Simulation summary

At the ωB97M-V//r²SCAN+rVV10 level, the reaction N-H* + Hf(OtBu)4 → N-Hf(OtBu)3* + tBuOH (Hf(OtBu)4 = tetrakis(tert-butoxo)hafnium) at a full inhibitor layer of butanal (bound by butanal → C4H8O*; 0.9 per nm²) on amorphous Si3N4 with 4.3 NH2 and 4.3 NH per 100 Å² of surface (surface cell area 1.16 nm²) (remark: not checked against measurements; an unconfirmed saddle; crowded by its periodic images; its edge-sharing tetrahedra may be unusually reactive; one patch of a glass that a learned potential made; the slab has a lower form) shows an activation energy E_a referenced to the adsorbed state of 0.62 eV.

At the HSE06 on r²SCAN+rVV10 geometries level, Gd:Hf0.5Zr0.5O2 in the antipolar Pbca phase, 6.25 cation% Gd, with compensating V_O on 1.56% of O sites (+3% biaxial strain relative to the polar phase's (001) plane, lowest-energy orientation for this phase, one Hf15Zr15Gd2O63 SQS cell) (remark: not checked against measurements; 4f levels left out) shows a HOMO offset relative to the polar Pca2_1 film, with levels aligned at the anions of 0.00 eV and a ΔE_C relative to the polar Pca21 film (aligned at the anions) of 0.22 eV.

According to DD-r²SCAN, interstitial carbon (C_i) in beta-Ga2O3 (C2/m, no. 12) (overall spin moment 1 μB when the defect charge is -1, 0 μB when it is -2) (remark: the host also self-traps holes; such values missed their lab check) has an emission FWHM at 0 K for hole capture in charge state -2 of 0.56 eV.

According to RPBE ΔSCF on r²SCAN+rVV10 geometries, a Mo atom (bonded to 5 Cl) of intact adsorbed MoCl5 on 0.5 ML O(3-fold hollow)/Mo(110)-(2×1) (at a coverage of 0.89/nm²) (remark: not checked against measurements; partly dissociated, with a bond stretched by over 18%; at best metastable, as a reacted form is lower; about the mean of a spin-split line; less sure for a transition metal in a compound) has a vacuum-referenced Mo 3d5/2 binding-energy shift from Mo bonded to 6 C in gas-phase molybdenum hexacarbonyl (using the adsorbate-free surface's work function) of -0.84 eV.

According to r²SCAN, a Zn atom (bonded to 4 O; 3.31 Å from the defect) at an O vacancy holding one H (charge +1; as H on metal; the missing O was bonded to 1 In and 3 Zn; nearest metals Zn at 1.7 Å, Zn at 1.9 Å, In at 2.2 Å, Zn at 2.5 Å and Ga at 3.6 Å) in amorphous 1:1:4 indium-gallium-zinc oxide (remark: such values missed their lab check; a learned potential made the glass) has a ⁶⁷Zn quadrupole coupling constant (C_Q) of -18.4 MHz and a quadrupolar asymmetry of 0.82.

According to GGA-PBEsol, In on Ta's site next to a vacancy of Ta in theta-TaN (P-6m2) (in the lowest form on its migration path) (remark: a rival form or path lies close; not checked against measurements) has a lowest principal elastic dipole moment (positive sign: defect expands the lattice) of -12.4 eV, a middle principal value of the elastic dipole tensor P_ij (positive = expands the crystal) of 5.0 eV and an elastic dipole tensor, max. principal value (> 0 for expansion) of 7.1 eV.

At the RPBE//r²SCAN+rVV10 level, the reaction NH3(g) → N(surface) + 3/2 H2(g) on NiAl (110) surface, bare before adsorption, with 4.3 × 10¹⁴ N atoms/cm² adsorbed (0.92 nm² supercell) (remark: r2SCAN+rVV10 missed its lab check; a rebuilt layer, which a real surface needn't reach) shows a cumulative average reaction energy up to this coverage, starting from zero of 1.07 eV.

According to vdW-DF2, adsorbed HCl on clean RuO2(110) (coverage 0.85 per nm², reacted: split into Cl (on Ru) and H (on O), 1 Cl-H bond opened) (remark: the same calculation in r2SCAN+rVV10 missed its lab check) has an energy of reactive adsorption from the gas phase, negative for exothermic adsorption of -1.82 eV.

At the optB88-vdW//rev-vdW-DF2 level, the reaction CH3C(C)CHC(C)CH3* → CH3C(C)CHC(C)CH2* + H* on Ru(0001) precovered with 3.9 O per nm² (1.02 nm² cell) (remark: the same calculation in rev-vdW-DF2 missed its lab check on clean surfaces' barriers; the layer rearranges into a higher form than its reference, and a lower one may exist) shows an activation energy (E_a) relative to the adsorbed reactant state of 1.14 eV, a reverse E_a relative to isolated adsorbed products of 0.52 eV and an E_TS(covered) − E_TS(clean), both relative to the gas phase of 0.76 eV.

At the r²SCAN with HSE06 band edges level, a zinc-on-tellurium substitution (Zn_Te) in paratellurite (TeO2) (remark: a further charge may be stable) shows a highest stable charge state of 0.00 e and a lowest stable charge state of -2 e.

At the PBE0-D3(BJ)/SMD//B3LYP-D4 with no outer waters level, the aqueous equilibrium [Ni(SO4)(H2O)5] + SO4²⁻ ⇌ [Ni(SO4)2(H2O)4]²⁻ + H2O (ligand, in any protonation state: sulfate) (remark: the same calculation in ωB97M-V/SMD missed its lab check; the method's mean absolute error on like measurements is 8.8 log units) shows a decadic logarithm of the complexation constant at 25 °C of 7.9.

At the transition-state theory on optB88-vdW//r²SCAN+rVV10 level, the reaction O-H* + Ru(EtCp)2 → O-Ru(EtCp)* + EtCpH (Ru(EtCp)2 = bis(ethylcyclopentadienyl)ruthenium) at a full inhibitor layer of butylphosphonic acid (bound by BuPO3H2 + OH* → PC4H10O3* + H2O; 4.7 per nm²), less one molecule per cell, on amorphous Ta2O5 surface bearing 4.7 OH groups per nm² (A = 1.27 nm², P = 10 Pa) (remark: not checked against measurements; from a constrained structure, not a true saddle; one patch of a glass that a learned potential made; the reference layer relaxed to a lower form; the slab has a lower form; with estimated vibrations) shows a common logarithm of the forward reaction rate coefficient (per second, from the adsorbed state) at 250 °C of -17.6.

At the r²SCAN+rVV10 level, the reaction GeH4(g) → GeH3* + H* (dissociative adsorption; GeH3 goes to the C atom and H to the Si atom) at an atom of a step's edge and a top atom bonded to it (bare Si and bare C) on 4H-SiC(000-1) with bilayer-height steps and H termination away from the reaction site (2.62 nm² supercell) shows a q_Bader of the reacting C atom at the TS of -2.76 e, a q_Bader of the reacting Si atom at the TS of 2.84 e, a q_Bader of the reacting Ge atom at the TS of 1.41 e and a q_Bader of the reacting H atom at the TS of -0.57 e.

At the r²SCAN level, an O atom (bonded to 3 In and 1 Zn at 2.04 to 2.11 Å) in amorphous In-Ga-Zn oxide (In:Ga:Zn = 2:1:1) (defect-free, quenched sample 7) (remark: such values missed their lab check; a learned potential made the glass) shows a C_Q (e²qQ/h) of ¹⁷O of -3.09 MHz and a quadrupolar asymmetry of 0.33.

At the LAK on r²SCAN geometries level, an O atom (bonded to 2 In and 1 Ga; 2.82 Å from the defect) at an O vacancy (charge +2; the missing O was bonded to 2 In and 2 Ga; nearest metals Ga at 2.2 Å, In at 2.6 Å, In at 2.7 Å, Ga at 2.7 Å and Ga at 3.4 Å) in a-In-Ga-O (cation ratio In:Ga = 2:1) (remark: such values missed their lab check; a learned potential made the glass; the sign means little, as η is near 1) shows a C_Q (e²qQ/h) of ¹⁷O of 3.38 MHz.

According to r²SCAN+rVV10, the reaction B-N + HF → B-F + H-N of one molecule with one B-N bond in SiBCN glass (H atomic fraction 8%, model stoichiometry Si28B24N54C8H10) (at one 1.44 Å bond picked for a low transition state, with the attacked B bonded to 3 N, and the leaving N to 1 H, 1 B and 1 Si at angles of 116° and 118° to the bond) (remark: this method missed its lab check on reaction energies; the glass is a bond-switching model; this glass's gap and easiest reactions may be those of defects; the attacked bond doesn't fully break) has an energy of reaction from the separated gas molecule and glass, negative when energetically favored of -1.08 eV.